Computed values

When a neutral Sb-on-Al antisite in Al4AsSb3 [I-42m] (32-atom cell) is calculated with PBEsol, the computed occupied-unoccupied gap is 0.000 eV.

When a (0 0 1) slab of face-centered cubic Li (slab thickness = 12.9 Å) is calculated with LDA, the density of electronic states g(E) within roughly 0.2 eV on either side of the Fermi level is 0.500 states/eV per atom.